Relaxed structures from a DFT study of SiH2Cl2 adsorbed on Si-terminated Mo3Si(110) precovered with 3.7 PF3 per nm²

They can include metastable forms and reference structures, such as a clean host or a free molecule. Learned potentials proposed many of the starting structures, and made any amorphous part.

A slab (Cl2F15H2Mo48P5Si25), relaxed in rev-vdW-DF2 with the first 32 atoms held:
97
Lattice="11.9807 0 0 -3.9936 11.2955 0 0 0 27.5" pbc="T T F"
Si 5.99 0 6
Si 9.984 1.412 6
Si 1.997 2.824 6
Si 5.99 4.236 6
Si -1.997 5.648 6
Si 1.997 7.06 6
Si 5.99 8.472 6
Si -1.997 9.884 6
Mo 0.499 0.706 6.865
Mo 3.494 0.706 6.865
Mo -0.499 3.53 6.865
Mo 8.486 3.53 6.865
Mo 4.493 6.354 6.865
Mo 7.488 6.354 6.865
Mo 0.499 9.178 6.865
Mo 3.494 9.178 6.865
Mo 7.987 0.706 7.729
Mo 5.99 2.118 7.729
Mo 3.994 3.53 7.729
Mo 1.997 4.942 7.729
Mo 0 6.354 7.729
Mo -1.997 7.766 7.729
Mo 7.987 9.178 7.729
Mo 5.99 10.589 7.729
Mo 1.498 2.118 8.594
Mo 10.483 2.118 8.594
Mo 6.489 4.942 8.594
Mo 9.485 4.942 8.594
Mo 2.496 7.766 8.594
Mo 5.491 7.766 8.594
Mo -1.498 10.589 8.594
Mo 1.498 10.589 8.594
Si 4.002 1.402 9.441
Si 7.986 2.822 9.446
Si 0.005 4.232 9.418
Si 7.979 7.064 9.423
Si -0.005 8.479 9.432
Si 3.991 9.883 9.44
Si -3.992 11.294 9.445
Si 3.995 5.652 9.451
Mo 9.433 0.628 10.312
Mo 6.542 0.781 10.321
Mo 5.455 3.454 10.32
Mo 2.604 3.577 10.303
Mo 1.434 6.28 10.325
Mo -1.465 6.463 10.286
Mo -2.571 9.097 10.326
Mo 6.534 9.258 10.313
Mo 2.001 0.703 11.135
Mo 0.015 2.12 11.134
Mo 9.983 3.528 11.13
Mo 7.995 4.968 11.138
Mo 1.987 9.175 11.12
Mo -0.005 10.564 11.144
Mo 5.996 6.37 11.165
Mo 3.996 7.774 11.154
Mo 0.407 4.785 12.004
Mo 7.615 2.307 12.249
Mo 8.389 7.611 12.194
Mo 4.383 1.943 12.251
Mo 3.567 5.068 12.281
Mo -0.459 7.85 12.33
Mo 4.379 10.44 12.256
Mo 7.607 10.733 12.272
Si 6.051 0.079 12.639
Si 9.93 1.314 12.625
Si 5.915 4.161 12.646
Si -1.903 5.675 12.604
Si 1.967 7.005 12.644
Si -2.02 9.823 12.649
Si 2.049 2.925 12.654
Si 6.061 8.576 12.656
H 0.754 7.606 13.722
P 4.01 1.377 14.561
P 8.014 2.913 14.561
P 3.692 5.32 14.647
P 4.008 10.077 14.601
P 7.844 11.179 14.614
Si -1.269 7.637 14.693
F 3.17 0.051 14.798
F 8.352 4.439 14.813
Cl 8.49 7.453 14.77
F 0.536 1.273 14.95
F 2.721 9.23 14.982
F 4.201 6.727 15.156
F 9.255 2.348 15.367
F 4.686 4.466 15.537
F 5.017 9.256 15.501
F 10.605 0.04 15.587
F 5.153 1.001 15.58
F 3.172 2.285 15.551
F 2.428 5.188 15.576
F -3.27 10.305 15.604
F 3.771 11.262 15.615
F 6.957 2.775 15.715
H -1.11 8.74 15.682
Cl -0.705 5.963 15.825

A slab (Cl2F15H2Mo48P5Si25), relaxed in rev-vdW-DF2 with the first 32 atoms held:
97
Lattice="11.9807 0 0 -3.9936 11.2955 0 0 0 27.5" pbc="T T F"
Si 5.99 0 6
Si 9.984 1.412 6
Si 1.997 2.824 6
Si 5.99 4.236 6
Si -1.997 5.648 6
Si 1.997 7.06 6
Si 5.99 8.472 6
Si -1.997 9.884 6
Mo 0.499 0.706 6.865
Mo 3.494 0.706 6.865
Mo -0.499 3.53 6.865
Mo 8.486 3.53 6.865
Mo 4.493 6.354 6.865
Mo 7.488 6.354 6.865
Mo 0.499 9.178 6.865
Mo 3.494 9.178 6.865
Mo 7.987 0.706 7.729
Mo 5.99 2.118 7.729
Mo 3.994 3.53 7.729
Mo 1.997 4.942 7.729
Mo 0 6.354 7.729
Mo -1.997 7.766 7.729
Mo 7.987 9.178 7.729
Mo 5.99 10.589 7.729
Mo 1.498 2.118 8.594
Mo 10.483 2.118 8.594
Mo 6.489 4.942 8.594
Mo 9.485 4.942 8.594
Mo 2.496 7.766 8.594
Mo 5.491 7.766 8.594
Mo -1.498 10.589 8.594
Mo 1.498 10.589 8.594
Si 0 0.012 9.428
Si 3.991 1.409 9.429
Si 7.983 2.829 9.437
Si -0.007 4.234 9.445
Si 3.999 5.645 9.437
Si 7.99 7.063 9.433
Si 0.01 8.475 9.427
Si 3.995 9.877 9.445
Mo 9.398 0.649 10.311
Mo 6.575 0.76 10.31
Mo 5.434 3.448 10.317
Mo 2.517 3.628 10.312
Mo 1.474 6.252 10.309
Mo -1.436 6.428 10.321
Mo -2.556 9.093 10.307
Mo 6.54 9.261 10.322
Mo 1.996 0.712 11.138
Mo 7.994 4.956 11.143
Mo 6.002 6.366 11.142
Mo 0.007 10.591 11.135
Mo -0.015 2.12 11.159
Mo 9.971 3.524 11.152
Mo 3.994 7.753 11.151
Mo 2.004 9.165 11.159
Mo 4.407 1.995 12.029
Mo -0.413 7.883 12.028
Mo 7.571 10.711 12.031
Mo 7.563 2.25 12.265
Mo 0.384 4.814 12.256
Mo 3.595 5.06 12.261
Mo 8.432 7.688 12.306
Mo 4.408 10.438 12.257
Si 5.955 4.187 12.64
Si -2.033 9.829 12.65
Si 6.038 0.098 12.657
Si 9.922 1.305 12.673
Si 2.073 2.902 12.661
Si -1.979 5.721 12.67
Si 1.916 6.967 12.669
Si 6.054 8.515 12.669
P 7.607 2.571 14.636
P 0.078 4.55 14.612
P 3.883 5.232 14.627
P 4.241 10.066 14.618
P 8.557 7.88 14.668
F -1.143 3.656 15.078
F 5.13 6.055 15.143
F 3.811 8.613 15.074
H 1.231 0.859 15.222
F 7.945 4.024 15.161
F -2.039 7.782 15.419
F 8.042 9.186 15.396
F 6.333 2.307 15.526
F 1.152 3.805 15.52
F 4.084 3.952 15.527
F 7.773 6.831 15.547
F 3.173 10.826 15.51
F 8.65 1.812 15.557
F -0.157 5.772 15.576
F 2.813 5.948 15.55
F 5.469 10.252 15.586
Cl -0.306 10.721 15.689
Si 2.182 0.678 16.349
H 2.813 1.934 16.811
Cl -2.804 11.109 17.921

A slab (Cl2F15H2Mo48P5Si25), relaxed in rev-vdW-DF2 with the first 32 atoms held:
97
Lattice="11.9807 0 0 -3.9936 11.2955 0 0 0 27.5" pbc="T T F"
Si 5.99 0 6
Si 9.984 1.412 6
Si 1.997 2.824 6
Si 5.99 4.236 6
Si -1.997 5.648 6
Si 1.997 7.06 6
Si 5.99 8.472 6
Si -1.997 9.884 6
Mo 0.499 0.706 6.865
Mo 3.494 0.706 6.865
Mo -0.499 3.53 6.865
Mo 8.486 3.53 6.865
Mo 4.493 6.354 6.865
Mo 7.488 6.354 6.865
Mo 0.499 9.178 6.865
Mo 3.494 9.178 6.865
Mo 7.987 0.706 7.729
Mo 5.99 2.118 7.729
Mo 3.994 3.53 7.729
Mo 1.997 4.942 7.729
Mo 0 6.354 7.729
Mo -1.997 7.766 7.729
Mo 7.987 9.178 7.729
Mo 5.99 10.589 7.729
Mo 1.498 2.118 8.594
Mo 10.483 2.118 8.594
Mo 6.489 4.942 8.594
Mo 9.485 4.942 8.594
Mo 2.496 7.766 8.594
Mo 5.491 7.766 8.594
Mo -1.498 10.589 8.594
Mo 1.498 10.589 8.594
Si 0.011 -0.001 9.448
Si 3.982 1.409 9.436
Si 7.986 2.82 9.438
Si 0.003 4.239 9.428
Si 3.99 5.65 9.446
Si 7.986 7.056 9.428
Si 0.009 8.469 9.445
Si 3.989 9.88 9.427
Mo 9.435 0.628 10.302
Mo 6.506 0.808 10.303
Mo 5.431 3.457 10.304
Mo 2.559 3.597 10.318
Mo 1.441 6.261 10.335
Mo -1.45 6.442 10.315
Mo -2.532 9.09 10.335
Mo 6.59 9.238 10.297
Mo 9.996 3.547 11.135
Mo 7.973 4.926 11.136
Mo 3.999 7.772 11.131
Mo 1.985 9.183 11.146
Mo -0.002 10.589 11.128
Mo 1.994 0.699 11.159
Mo 0.015 2.13 11.153
Mo 5.984 6.352 11.161
Mo 4.399 10.476 12.016
Mo 4.389 1.966 12.24
Mo 0.39 4.789 12.2
Mo 8.325 7.585 12.228
Mo 7.585 2.229 12.26
Mo 3.605 5.123 12.262
Mo -0.42 7.835 12.333
Mo 7.577 10.736 12.291
Si 9.942 1.366 12.617
Si 5.932 4.122 12.635
Si -1.994 5.713 12.622
Si 1.959 7.035 12.65
Si 6.013 8.612 12.63
Si 6.07 0.062 12.652
Si 2.073 2.918 12.655
Si -2.064 9.811 12.652
H -1.066 8.908 13.72
P 4.12 1.499 14.575
P 7.901 2.333 14.629
P 3.93 5.614 14.605
P 7.979 7.31 14.593
Si -0.214 6.948 14.664
P 7.538 11.147 14.652
Cl 0.303 4.778 14.756
F 2.952 0.496 14.939
F 4.065 7.144 14.969
F -0.316 1.353 15.151
F 9.131 3.181 15.152
F 8.046 5.85 15.193
F 5.258 5.149 15.335
F 6.615 7.72 15.292
F 5.226 0.774 15.453
F 8.144 1.033 15.483
F 6.299 10.72 15.524
F 3.762 2.617 15.632
F 6.824 2.985 15.583
H -1.344 6.745 15.596
F -3.33 10.576 15.614
F 8.889 8.037 15.654
F 2.953 5.207 15.764
Cl 1.154 7.918 15.914

A slab (Cl2F15H2Mo48P5Si25), relaxed in rev-vdW-DF2 with the first 32 atoms held:
97
Lattice="11.9807 0 0 -3.9936 11.2955 0 0 0 27.5" pbc="T T F"
Si 5.99 0 6
Si 9.984 1.412 6
Si 1.997 2.824 6
Si 5.99 4.236 6
Si -1.997 5.648 6
Si 1.997 7.06 6
Si 5.99 8.472 6
Si -1.997 9.884 6
Mo 0.499 0.706 6.865
Mo 3.494 0.706 6.865
Mo -0.499 3.53 6.865
Mo 8.486 3.53 6.865
Mo 4.493 6.354 6.865
Mo 7.488 6.354 6.865
Mo 0.499 9.178 6.865
Mo 3.494 9.178 6.865
Mo 7.987 0.706 7.729
Mo 5.99 2.118 7.729
Mo 3.994 3.53 7.729
Mo 1.997 4.942 7.729
Mo 0 6.354 7.729
Mo -1.997 7.766 7.729
Mo 7.987 9.178 7.729
Mo 5.99 10.589 7.729
Mo 1.498 2.118 8.594
Mo 10.483 2.118 8.594
Mo 6.489 4.942 8.594
Mo 9.485 4.942 8.594
Mo 2.496 7.766 8.594
Mo 5.491 7.766 8.594
Mo -1.498 10.589 8.594
Mo 1.498 10.589 8.594
Si -0.003 0.006 9.441
Si 3.992 1.407 9.428
Si 7.985 2.824 9.437
Si -0.008 4.237 9.437
Si 3.999 5.645 9.434
Si 7.985 7.063 9.438
Si 0.006 8.474 9.426
Si 3.999 9.874 9.446
Mo 9.428 0.637 10.316
Mo 6.583 0.755 10.309
Mo 5.434 3.447 10.315
Mo 2.518 3.627 10.309
Mo 1.473 6.249 10.306
Mo -1.442 6.433 10.319
Mo -2.578 9.115 10.3
Mo 6.541 9.264 10.337
Mo 1.99 0.717 11.142
Mo -0.008 2.127 11.147
Mo 9.975 3.526 11.145
Mo 7.988 4.946 11.139
Mo 5.999 6.359 11.144
Mo 0 10.588 11.134
Mo 3.995 7.747 11.15
Mo 1.999 9.157 11.15
Mo 4.401 1.993 12.023
Mo -0.406 7.883 12.021
Mo 4.391 10.418 12.242
Mo 7.585 10.738 12.181
Mo 7.552 2.232 12.272
Mo 0.388 4.82 12.261
Mo 3.603 5.062 12.258
Mo 8.429 7.674 12.301
Si 6.023 0.092 12.646
Si 5.962 4.178 12.644
Si -2.021 9.794 12.633
Si 9.901 1.332 12.661
Si 2.074 2.913 12.661
Si -1.978 5.71 12.658
Si 1.917 6.961 12.664
Si 6.065 8.526 12.672
H 7.698 10.771 14.169
H 0.759 1.766 14.455
P 7.531 2.423 14.646
P 0.091 4.653 14.629
P 3.905 5.212 14.628
P 4.088 9.936 14.568
P 8.529 7.648 14.67
F 3.61 8.471 14.926
Si 0.507 0.457 15.074
F -1.164 3.825 15.138
F 5.161 6.025 15.144
F 7.902 3.825 15.265
F 7.914 6.411 15.423
F -2.074 7.701 15.436
F 8.526 1.58 15.547
F 6.227 2.15 15.488
F 4.095 3.924 15.517
F -0.09 5.92 15.543
F 7.804 8.758 15.546
F 2.992 10.661 15.461
F 1.141 3.909 15.564
F 2.849 5.934 15.562
F 5.268 10.024 15.61
Cl -1.674 10.93 15.6
Cl 11.365 0.668 16.758

A slab (Cl2F15H2Mo48P5Si25), relaxed in rev-vdW-DF2 with the first 32 atoms held:
97
Lattice="11.9807 0 0 -3.9936 11.2955 0 0 0 27.5" pbc="T T F"
Si 5.99 0 6
Si 9.984 1.412 6
Si 1.997 2.824 6
Si 5.99 4.236 6
Si -1.997 5.648 6
Si 1.997 7.06 6
Si 5.99 8.472 6
Si -1.997 9.884 6
Mo 0.499 0.706 6.865
Mo 3.494 0.706 6.865
Mo -0.499 3.53 6.865
Mo 8.486 3.53 6.865
Mo 4.493 6.354 6.865
Mo 7.488 6.354 6.865
Mo 0.499 9.178 6.865
Mo 3.494 9.178 6.865
Mo 7.987 0.706 7.729
Mo 5.99 2.118 7.729
Mo 3.994 3.53 7.729
Mo 1.997 4.942 7.729
Mo 0 6.354 7.729
Mo -1.997 7.766 7.729
Mo 7.987 9.178 7.729
Mo 5.99 10.589 7.729
Mo 1.498 2.118 8.594
Mo 10.483 2.118 8.594
Mo 6.489 4.942 8.594
Mo 9.485 4.942 8.594
Mo 2.496 7.766 8.594
Mo 5.491 7.766 8.594
Mo -1.498 10.589 8.594
Mo 1.498 10.589 8.594
Si 3.993 1.41 9.439
Si 7.985 2.821 9.444
Si 0.007 4.23 9.424
Si 3.99 5.648 9.444
Si 7.982 7.062 9.414
Si 0.01 8.469 9.432
Si 3.981 9.888 9.441
Si 0.003 0.004 9.451
Mo 9.426 0.648 10.319
Mo 6.541 0.779 10.319
Mo 5.434 3.453 10.312
Mo 2.555 3.601 10.317
Mo 1.446 6.255 10.331
Mo -1.402 6.423 10.293
Mo -2.546 9.094 10.322
Mo 6.498 9.295 10.302
Mo 2.005 0.717 11.149
Mo 10.007 3.545 11.138
Mo 7.981 4.938 11.122
Mo 5.983 6.367 11.132
Mo 3.984 7.766 11.135
Mo 1.974 9.161 11.148
Mo 0.002 10.579 11.123
Mo 0.015 2.131 11.169
Mo 8.361 7.62 11.989
Mo 7.626 2.295 12.248
Mo 0.383 4.807 12.209
Mo 4.372 10.43 12.247
Mo 4.392 1.959 12.255
Mo 3.593 5.105 12.273
Mo -0.44 7.834 12.332
Mo 7.586 10.698 12.277
Si 6.05 0.081 12.639
Si 9.942 1.313 12.647
Si 5.92 4.149 12.624
Si -2.018 5.738 12.6
Si -2.036 9.847 12.633
Si 2.072 2.929 12.662
Si 1.939 7.016 12.663
Si 6.069 8.553 12.653
H -1.154 8.843 13.73
P 4.181 1.478 14.603
P 8.08 2.84 14.56
P 3.961 5.456 14.617
P 3.994 9.877 14.557
P 7.843 10.87 14.638
Si -0.577 6.98 14.699
F 9.387 3.698 14.82
Cl 0.214 4.894 14.8
F 3.105 8.587 14.766
F 5.054 6.551 14.952
F -0.191 11.279 14.969
F 1.022 0.519 15.132
F 7.124 3.778 15.405
H -1.895 6.735 15.36
F 3.08 2.16 15.511
F 8.174 9.614 15.537
F 10.73 0.214 15.57
F 5.382 1.631 15.612
F 4.529 4.333 15.569
F 2.86 5.967 15.621
F 5.142 9.451 15.56
F 3.19 10.783 15.568
F 8.343 1.769 15.682
Cl 0.461 7.973 16.208

A slab (Cl2F15H2Mo48P5Si25), relaxed in rev-vdW-DF2 with the first 32 atoms held:
97
Lattice="11.9807 0 0 -3.9936 11.2955 0 0 0 27.5" pbc="T T F"
Si 5.99 0 6
Si 9.984 1.412 6
Si 1.997 2.824 6
Si 5.99 4.236 6
Si -1.997 5.648 6
Si 1.997 7.06 6
Si 5.99 8.472 6
Si -1.997 9.884 6
Mo 0.499 0.706 6.865
Mo 3.494 0.706 6.865
Mo -0.499 3.53 6.865
Mo 8.486 3.53 6.865
Mo 4.493 6.354 6.865
Mo 7.488 6.354 6.865
Mo 0.499 9.178 6.865
Mo 3.494 9.178 6.865
Mo 7.987 0.706 7.729
Mo 5.99 2.118 7.729
Mo 3.994 3.53 7.729
Mo 1.997 4.942 7.729
Mo 0 6.354 7.729
Mo -1.997 7.766 7.729
Mo 7.987 9.178 7.729
Mo 5.99 10.589 7.729
Mo 1.498 2.118 8.594
Mo 10.483 2.118 8.594
Mo 6.489 4.942 8.594
Mo 9.485 4.942 8.594
Mo 2.496 7.766 8.594
Mo 5.491 7.766 8.594
Mo -1.498 10.589 8.594
Mo 1.498 10.589 8.594
Si 3.997 1.416 9.432
Si 7.998 2.828 9.428
Si 0.001 4.229 9.445
Si 3.994 5.659 9.428
Si 7.984 7.056 9.43
Si -0.004 8.476 9.437
Si 3.986 9.882 9.445
Si -3.988 11.293 9.437
Mo 9.46 0.604 10.31
Mo 6.552 0.78 10.321
Mo 5.432 3.446 10.309
Mo 2.545 3.614 10.321
Mo 1.41 6.297 10.31
Mo -1.412 6.407 10.31
Mo -2.553 9.097 10.316
Mo 6.512 9.276 10.31
Mo 2.009 0.718 11.142
Mo 7.995 4.943 11.14
Mo 5.989 6.361 11.14
Mo 0.007 10.604 11.142
Mo 0 2.104 11.151
Mo 9.992 3.516 11.159
Mo 3.978 7.768 11.159
Mo 1.984 9.173 11.151
Mo 7.576 2.235 12.029
Mo 3.575 5.063 12.029
Mo 8.4 7.643 12.027
Mo 4.438 2.04 12.299
Mo 0.414 4.788 12.256
Mo -0.423 7.898 12.263
Mo 4.377 10.458 12.256
Mo 7.587 10.706 12.262
Si -2.031 9.835 12.64
Si 6.009 0.073 12.669
Si 9.903 1.316 12.671
Si 2.06 2.866 12.669
Si 5.951 4.18 12.654
Si -1.948 5.748 12.658
Si 1.933 6.951 12.671
Si 6.068 8.551 12.658
P 0.239 4.406 14.617
P -0.37 8.212 14.631
P 4.075 10.166 14.617
P 7.868 10.861 14.63
P 4.565 2.217 14.659
F -0.186 2.95 15.068
F 2.844 9.28 15.068
F 1.127 0.387 15.151
F -0.013 9.662 15.153
F 5.948 2.132 15.415
F 4.021 3.492 15.416
F 3.795 1.126 15.496
F -0.838 5.159 15.506
F -1.644 7.966 15.527
F 5.144 9.401 15.506
F 8.063 9.578 15.526
F 7.84 0.085 15.592
F 10.79 0.281 15.554
F 1.461 4.596 15.592
F 0.663 7.441 15.553
H -1.721 10.292 17.502
Cl 2.173 1.762 18.337
Cl 0.928 11.093 18.342
Si -1.117 11.138 18.557
H -1.447 10.679 19.926

A slab (Cl2F15H2Mo48P5Si25), relaxed in rev-vdW-DF2 with the first 32 atoms held:
97
Lattice="11.9807 0 0 -3.9936 11.2955 0 0 0 27.5" pbc="T T F"
Si 5.99 0 6
Si 9.984 1.412 6
Si 1.997 2.824 6
Si 5.99 4.236 6
Si -1.997 5.648 6
Si 1.997 7.06 6
Si 5.99 8.472 6
Si -1.997 9.884 6
Mo 0.499 0.706 6.865
Mo 3.494 0.706 6.865
Mo -0.499 3.53 6.865
Mo 8.486 3.53 6.865
Mo 4.493 6.354 6.865
Mo 7.488 6.354 6.865
Mo 0.499 9.178 6.865
Mo 3.494 9.178 6.865
Mo 7.987 0.706 7.729
Mo 5.99 2.118 7.729
Mo 3.994 3.53 7.729
Mo 1.997 4.942 7.729
Mo 0 6.354 7.729
Mo -1.997 7.766 7.729
Mo 7.987 9.178 7.729
Mo 5.99 10.589 7.729
Mo 1.498 2.118 8.594
Mo 10.483 2.118 8.594
Mo 6.489 4.942 8.594
Mo 9.485 4.942 8.594
Mo 2.496 7.766 8.594
Mo 5.491 7.766 8.594
Mo -1.498 10.589 8.594
Mo 1.498 10.589 8.594
Si 3.983 1.411 9.433
Si 7.985 2.83 9.442
Si 0.005 4.24 9.429
Si 3.987 5.645 9.432
Si 7.989 7.047 9.444
Si 0.001 8.472 9.441
Si 3.996 9.876 9.425
Si 7.982 11.286 9.44
Mo 9.425 0.627 10.299
Mo 6.507 0.816 10.296
Mo 5.43 3.451 10.314
Mo 2.551 3.602 10.327
Mo 1.437 6.279 10.322
Mo -1.443 6.432 10.322
Mo -2.545 9.092 10.313
Mo 6.585 9.219 10.321
Mo 1.982 0.681 11.14
Mo 0.001 2.132 11.139
Mo 9.997 3.552 11.142
Mo 4.003 7.752 11.145
Mo 2.001 9.205 11.127
Mo -0.006 10.59 11.147
Mo 7.983 4.934 11.162
Mo 5.976 6.33 11.151
Mo 4.409 10.469 12.015
Mo 4.38 1.947 12.245
Mo 8.365 7.577 12.247
Mo 7.586 2.259 12.262
Mo 0.468 4.856 12.289
Mo 3.549 5.037 12.26
Mo -0.408 7.92 12.264
Mo 7.561 10.729 12.281
Si 6.095 0.075 12.638
Si 9.937 1.365 12.607
Si 2.014 2.813 12.646
Si 1.974 7.085 12.627
Si -2.088 9.802 12.647
Si 5.903 4.137 12.659
Si -1.9 5.718 12.664
Si 6.023 8.571 12.666
H 3.687 4.741 14.042
H 0.363 5.132 14.069
Si 2.039 4.998 14.377
P 4.311 1.549 14.606
P 7.984 2.499 14.61
P 7.928 7.072 14.562
P -0.397 8.187 14.636
P 7.416 11.115 14.656
F 6.769 6.032 14.854
F 9.201 3.42 15.028
F 3.074 0.727 15.143
F 11.388 1.324 15.164
F 0.739 9.114 15.219
F 5.416 0.692 15.366
F -1.592 8.866 15.424
F 8.3 1.265 15.536
F 9.007 6.373 15.491
F 6.176 10.594 15.474
F 4.309 2.73 15.645
F 6.928 3.183 15.57
Cl 2.601 6.595 15.641
F -0.272 6.963 15.621
F 7.469 8.155 15.613
F -3.437 10.65 15.649
Cl 1.577 3.58 15.837

A slab (Cl2F15H2Mo48P5Si25), relaxed in rev-vdW-DF2 with the first 32 atoms held:
97
Lattice="11.9807 0 0 -3.9936 11.2955 0 0 0 27.5" pbc="T T F"
Si 5.99 0 6
Si 9.984 1.412 6
Si 1.997 2.824 6
Si 5.99 4.236 6
Si -1.997 5.648 6
Si 1.997 7.06 6
Si 5.99 8.472 6
Si -1.997 9.884 6
Mo 0.499 0.706 6.865
Mo 3.494 0.706 6.865
Mo -0.499 3.53 6.865
Mo 8.486 3.53 6.865
Mo 4.493 6.354 6.865
Mo 7.488 6.354 6.865
Mo 0.499 9.178 6.865
Mo 3.494 9.178 6.865
Mo 7.987 0.706 7.729
Mo 5.99 2.118 7.729
Mo 3.994 3.53 7.729
Mo 1.997 4.942 7.729
Mo 0 6.354 7.729
Mo -1.997 7.766 7.729
Mo 7.987 9.178 7.729
Mo 5.99 10.589 7.729
Mo 1.498 2.118 8.594
Mo 10.483 2.118 8.594
Mo 6.489 4.942 8.594
Mo 9.485 4.942 8.594
Mo 2.496 7.766 8.594
Mo 5.491 7.766 8.594
Mo -1.498 10.589 8.594
Mo 1.498 10.589 8.594
Si 3.997 1.416 9.434
Si 7.997 2.828 9.428
Si 0.001 4.228 9.446
Si 3.994 5.658 9.428
Si 7.984 7.056 9.431
Si -0.004 8.477 9.438
Si 3.986 9.882 9.446
Si -3.987 11.294 9.438
Mo 9.462 0.604 10.311
Mo 6.55 0.781 10.322
Mo 5.431 3.446 10.309
Mo 2.546 3.612 10.323
Mo 1.409 6.298 10.311
Mo -1.412 6.407 10.311
Mo -2.553 9.098 10.316
Mo 6.511 9.276 10.311
Mo 2.009 0.718 11.143
Mo 7.995 4.943 11.141
Mo 5.989 6.361 11.14
Mo 0.007 10.605 11.143
Mo -0.001 2.103 11.153
Mo 9.991 3.516 11.161
Mo 3.978 7.768 11.161
Mo 1.984 9.172 11.153
Mo 7.576 2.232 12.031
Mo 3.572 5.063 12.031
Mo 8.401 7.644 12.027
Mo 4.438 2.04 12.31
Mo 0.414 4.789 12.257
Mo -0.423 7.9 12.263
Mo 4.377 10.458 12.257
Mo 7.59 10.705 12.264
Si 5.951 4.179 12.649
Si -2.031 9.835 12.642
Si 6.01 0.075 12.673
Si 9.905 1.315 12.676
Si 2.061 2.866 12.673
Si -1.948 5.748 12.662
Si 1.932 6.952 12.676
Si 6.069 8.55 12.66
P 0.226 4.414 14.618
P -0.366 8.219 14.634
P 4.08 10.163 14.616
P 7.869 10.857 14.635
P 4.58 2.245 14.674
F -0.206 2.959 15.067
F 2.853 9.271 15.066
F 1.132 0.372 15.164
F -0.009 9.668 15.156
F 5.976 2.173 15.41
F 4.049 3.539 15.407
F -0.85 5.172 15.504
F -1.644 7.976 15.527
F 5.151 9.402 15.507
F 8.052 9.568 15.527
F 7.839 0.08 15.591
F 10.793 0.279 15.557
F 3.824 1.18 15.558
F 1.446 4.598 15.596
F 0.662 7.445 15.558
H 8.261 6.557 16.954
Si 8.361 6.5 18.433
Cl -1.737 5.84 18.924
Cl 6.942 5.178 19.112
H 8.138 7.815 19.079

A slab (Cl2F15H2Mo48P5Si25), relaxed in rev-vdW-DF2 with the first 32 atoms held:
97
Lattice="11.9807 0 0 -3.9936 11.2955 0 0 0 27.5" pbc="T T F"
Si 5.99 0 6
Si 9.984 1.412 6
Si 1.997 2.824 6
Si 5.99 4.236 6
Si -1.997 5.648 6
Si 1.997 7.06 6
Si 5.99 8.472 6
Si -1.997 9.884 6
Mo 0.499 0.706 6.865
Mo 3.494 0.706 6.865
Mo -0.499 3.53 6.865
Mo 8.486 3.53 6.865
Mo 4.493 6.354 6.865
Mo 7.488 6.354 6.865
Mo 0.499 9.178 6.865
Mo 3.494 9.178 6.865
Mo 7.987 0.706 7.729
Mo 5.99 2.118 7.729
Mo 3.994 3.53 7.729
Mo 1.997 4.942 7.729
Mo 0 6.354 7.729
Mo -1.997 7.766 7.729
Mo 7.987 9.178 7.729
Mo 5.99 10.589 7.729
Mo 1.498 2.118 8.594
Mo 10.483 2.118 8.594
Mo 6.489 4.942 8.594
Mo 9.485 4.942 8.594
Mo 2.496 7.766 8.594
Mo 5.491 7.766 8.594
Mo -1.498 10.589 8.594
Mo 1.498 10.589 8.594
Si 3.997 1.416 9.432
Si 7.996 2.828 9.427
Si 0.002 4.228 9.445
Si 3.994 5.658 9.427
Si 7.984 7.056 9.429
Si -0.004 8.476 9.435
Si 3.986 9.883 9.445
Si -3.987 11.293 9.435
Mo 9.46 0.604 10.312
Mo 6.551 0.781 10.321
Mo 5.431 3.445 10.309
Mo 2.546 3.612 10.322
Mo 1.409 6.297 10.312
Mo -1.412 6.407 10.311
Mo -2.553 9.097 10.316
Mo 6.511 9.276 10.311
Mo 2.009 0.718 11.141
Mo 7.995 4.943 11.14
Mo 5.989 6.361 11.14
Mo 0.008 10.604 11.141
Mo -0.001 2.103 11.152
Mo 9.991 3.515 11.161
Mo 3.978 7.768 11.161
Mo 1.984 9.172 11.152
Mo 7.576 2.232 12.03
Mo 3.572 5.064 12.03
Mo 8.401 7.643 12.026
Mo 4.438 2.041 12.308
Mo 0.418 4.791 12.26
Mo -0.425 7.898 12.262
Mo 4.378 10.462 12.259
Mo 7.59 10.705 12.264
Si -2.028 9.837 12.64
Si 6.008 0.075 12.669
Si 9.907 1.318 12.676
Si 2.061 2.864 12.671
Si 5.95 4.18 12.652
Si -1.95 5.745 12.661
Si 1.934 6.955 12.677
Si 6.068 8.55 12.66
P 0.237 4.414 14.621
P -0.371 8.209 14.634
P 4.082 10.177 14.621
P 7.876 10.86 14.636
P 4.565 2.221 14.675
F -0.175 2.955 15.078
F 2.846 9.298 15.077
F 1.14 0.376 15.16
F -0.019 9.657 15.159
F 5.955 2.168 15.424
F 4.002 3.493 15.424
F 3.824 1.123 15.525
F -0.851 5.162 15.505
F -1.648 7.957 15.521
F 5.149 9.411 15.511
F 8.063 9.571 15.522
F 7.851 0.102 15.59
F 10.8 0.283 15.56
F 1.454 4.613 15.602
F 0.66 7.435 15.558
Cl 3.232 1.639 18.796
H 1.986 4.24 18.859
Si 2.237 3.128 19.807
H 0.993 2.556 20.373
Cl 3.396 3.829 21.35
